DFT results

According to PBEsol on HSE06 geometries, the Ti–N complex (TiHf–NO) in hafnium(IV) silicate (space group I4₁/amd, tetragonal) (charge 0, spin 1/2, about Cs symmetry, nucleus: Hf with 7 O at 2.10 to 2.28 Å and 1 N at 2.31 Å, 2.31 Å from the atom with the most spin) (remark: the isotropic part lacks core polarization) has an isotropic hyperfine coupling constant of ¹⁷⁷Hf of -14.1 MHz and a ¹⁷⁷Hf dipolar HFC A_dip (A∥ = A_iso + 2A_dip) of -0.47 MHz.

According to r2SCAN+rVV10, the reaction O-SiH(NMe2)2* + H2O → O-SiH(NMe2)(OH)* + HNMe2 (co-reactant's ligand exchange; following O-H* + SiH(NMe2)3 → O-SiH(NMe2)2* + HNMe2; the grafted Si is bonded to one O of the surface) on a-InGaZnO₄ surface with an areal OH density of 6.9 × 10¹⁴ cm⁻² (lateral cell size 1.16 nm²) (remark: one patch of a glass that a learned potential made) has a product bond length r(Si–O) for the newly formed bond of 1.67 Å and a product bond length r(H–O) for the newly formed bond of 0.97 Å.

According to harmonic transition-state theory on rev-vdW-DF2, the reaction Cu(hfac)(vtms)* → Cu(CF3C(O)CC(CF3)O)(vtms)* + H* on Al-terminated θ-CuAl2(001) precovered with 1.6 hfac per nm² (1.83 nm² cell, hfac: hexafluoroacetylacetonate, vtms: vinyltrimethylsilane, SiC5H12) (remark: this method missed its lab check on clean surfaces' barriers; the surface itself rearranges; the layer rearranges into a higher form than its reference, and a lower one may exist; may be too fast, as any rise to the separated fragments isn't counted) has a log10(k_f/s⁻¹) at 200 °C of -10.5, a log10(k_f/s⁻¹) at 300 °C of -6.4, a log10(k_f/s⁻¹) at 400 °C of -3.5 and a log10(s_r) at 300 °C, with s_r the reactive sticking coefficient without blocking by the layer of -5.1.

According to TASK, V_O near the a-SiO₂/β-Ga₂O₃(2̄01) interface (β-Ga₂O₃ side of interface 2, 3.0 Å deep, site bound to 4 Ga atoms) (remark: one site in one model; the same calculation in HSE06 missed its lab check) has a Fermi-level position of the 0/-1 charge-state crossover above the β-Ga₂O₃ VBM of 3.70 eV.